Calculated properties

rock-salt TaC [#225] (at 4 gigapascals) was studied in r2SCAN (remark: without LO-TO splitting), where its highest optical phonon frequency at Γ equals 552 cm⁻¹.
alpha-GeTe was studied in PBEsol (remark: without LO-TO splitting), where its highest optical phonon frequency at Γ equals 122 cm⁻¹. As measured, GeTe (R3m) has a highest zone-centre phonon of 122 cm⁻¹ (rhombohedral, A1 mode, Raman).
Within LDA, L12 ZrAl3 [#221] (remark: without LO-TO splitting) is found to have a highest optical phonon frequency at Γ of 333 cm⁻¹.
HgZnS2 [#156] was studied in Stillinger-Weber (force field) (remark: without LO-TO splitting), where its highest optical phonon frequency at Γ equals 449 cm⁻¹.
TiVCN [#156] was studied in PET-OMat-S (machine-learned potential) (remark: without LO-TO splitting), where its highest optical phonon frequency at Γ equals 727 cm⁻¹.
W2Al3 [#139] was studied in PET-MAD-S 1.6 (machine-learned potential) (remark: without LO-TO splitting), where its highest optical phonon frequency at Γ equals 348 cm⁻¹.
Within PET-OMAD-S (machine-learned potential), Pb3STe2 [P-3m1] (remark: without LO-TO splitting) is found to have a highest optical phonon frequency at Γ of 163 cm⁻¹.
gamma''-NbNi3 was studied in PBEsol (remark: without LO-TO splitting), where its highest optical phonon frequency at Γ equals 245 cm⁻¹.